{"formula": "Mg4PdCu", "sg": "I422", "xc": "r2SCAN", "resistivity times mean free path along worst axis [×10⁻¹⁶ Ω m²]": 11.4}
{"formula": "Nb4WMo", "sg": "Cmmm", "xc": "r2SCAN", "elastic constant (C11) [GPa]": 280, "elastic constant (C12) [GPa]": 145, "elastic constant (C13) [GPa]": 209, "elastic constant (C22) [GPa]": 312, "elastic constant (C23) [GPa]": 144, "elastic constant (C33) [GPa]": 279}
{"formula": "Nb12AuAl3", "sg": "Pmmm", "xc": "r2SCAN", "reflectance (450 nm) [%]": 57, "reflectance (550 nm) [%]": 61, "reflectance (633 nm) [%]": 65, "reflectance (650 nm) [%]": 65}
{"formula": "SrCaPbCl6", "sg": "P4_2nm", "xc": "r²SCAN+rVV10", "energy above hull [meV/atom]": 61, "cohesive energy [eV/atom]": 4.02, "density [g/cm³]": 3.23, "formation energy with spin-orbit coupling [eV/atom]": -2.305}
{"formula": "V2Fe2Au", "sg": "P4/mbm", "xc": "r2SCAN", "mean Bader charge (V) [e]": 0.93, "mean Bader charge (Fe) [e]": -0.49, "mean Bader charge (Au) [e]": -0.89}
{"formula": "Ag7Zn3Al2", "sg": "P-1", "xc": "r2SCAN", "field gradient Vzz (Al) [×10²¹ V/m²]": 1.45, "field gradient's asymmetry (Al)": 0.70, "quadrupole coupling size (Al) [MHz]": 5.12, "highest NQR line (Al) [MHz]": 1.42}
{"formula": "Pd2HfGe", "sg": "Cmcm", "xc": "r2SCAN", "reflectance (450 nm) [%]": 49, "reflectance (550 nm) [%]": 49, "reflectance (633 nm) [%]": 51, "reflectance (650 nm) [%]": 52}
{"formula": "RbNa3Tl2I6", "sg": "C2/m", "xc": "r²SCAN+rVV10", "energy above hull [meV/atom]": 19, "cohesive energy [eV/atom]": 2.71, "density [g/cm³]": 4.80, "formation energy with spin-orbit coupling [eV/atom]": -1.206}
{"formula": "Zr2Ni3CuAl2", "sg": "P3m1", "xc": "r2SCAN", "electrons per atom (filled shells, Al 3p)": 2.6, "band centre from the Fermi level (filled shells, Al 3p) [eV]": -2.95}
{"formula": "TcC4H6S4", "sg": "C2/m", "xc": "r²SCAN+rVV10 shifted to the HSE06 gap", "computed onset above band gap [eV]": 0.28, "onset of direct absorption at 10 per μm [eV]": 2.67, "direct absorption at 589 nm [per μm]": 0.00, "efficiency of an ideal solar cell 0.5 μm thick by direct absorption [%]": 9.5}
{"formula": "Tl2Hg2PdCl8", "sg": "C2/m", "xc": "r²SCAN+rVV10 shifted to the HSE06 gap", "refractive index at long wavelengths": 2.03, "electronic permittivity": 4.12, "refractive index at 589 nm": 2.09, "birefringence at long wavelengths": 0.213, "birefringence at 589 nm": 0.237, "Abbe number": 23}
{"formula": "VCrNiPt", "sg": "Pmmm", "xc": "r2SCAN", "permittivity at 633 nm (ε1)": 8.2, "permittivity at 633 nm (ε2)": 36}
{"formula": "Hf6SnC", "sg": "R-3", "xc": "r2SCAN", "wavelength (dip in reflectance) [nm]": 460, "reflectance (dip in reflectance) [%]": 46}
{"formula": "FeH2Cl2", "sg": "Cccm", "xc": "HSE06", "computed band gap [eV]": 3.58}
{"formula": "CsLaMgBr6", "sg": "P-31c", "xc": "r²SCAN+rVV10", "nearest neighbours (Mg–Br) [Å]": 2.69, "nearest neighbours (La–Br) [Å]": 2.94, "nearest neighbours (Cs–Br) [Å]": 3.56}
{"formula": "RbAg(NO3)2", "sg": "P2_1/c", "xc": "r²SCAN shifted to the HSE06 gap", "refractive index at long wavelengths": 1.67, "electronic permittivity": 2.79, "refractive index at 589 nm": 1.70, "birefringence at long wavelengths": 0.224, "birefringence at 589 nm": 0.240, "Abbe number": 31}
{"formula": "ScPt5", "sg": "C2/m", "xc": "r2SCAN", "electrons per atom (filled shells, Sc 3d)": 1.8, "band centre from the Fermi level (filled shells, Sc 3d) [eV]": -3.06, "electrons per atom (filled shells, Pt 5d)": 9.0, "band centre from the Fermi level (filled shells, Pt 5d) [eV]": -3.28}
{"formula": "Y2Co3Al9", "sg": "Cmcm", "xc": "r2SCAN", "elastic constant (C44) [GPa]": 90.8, "elastic constant (C55) [GPa]": 93.8, "elastic constant (C66) [GPa]": 76.0}
{"formula": "NaCeMnWO6", "sg": "R3m", "xc": "r²SCAN+U", "largest spin moment within a sphere [μB]": 4.06}
{"formula": "YPd12Sn3", "sg": "P4/mmm", "xc": "r2SCAN", "electrons per atom (filled shells, Y 4d)": 2.0, "band centre from the Fermi level (filled shells, Y 4d) [eV]": -2.78, "electrons per atom (filled shells, Pd 4d)": 9.4, "band centre from the Fermi level (filled shells, Pd 4d) [eV]": -2.76, "electrons per atom (filled shells, Sn 5s)": 1.4, "band centre from the Fermi level (filled shells, Sn 5s) [eV]": -7.59}
{"formula": "Cs2TlScBr6", "sg": "R-3", "xc": "r²SCAN+rVV10", "distance to the next valence band [eV]": 0.53}
{"formula": "CaMgIr4", "sg": "F-43m", "xc": "r2SCAN", "states at the Fermi level [per eV per atom]": 0.55}
{"formula": "Sr2NiPt2", "sg": "Immm", "xc": "r2SCAN", "permittivity at 633 nm (ε1)": 0.19, "permittivity at 633 nm (ε2)": 14}
{"formula": "C14H16MnN2O6", "sg": "P2_1/c", "xc": "r²SCAN+rVV10", "volume [Å³ per atom]": 9.2}